According to r²SCAN, B2 Gd1 Ru2 (Fddd) has a ΔEf of -0.59 eV/atom.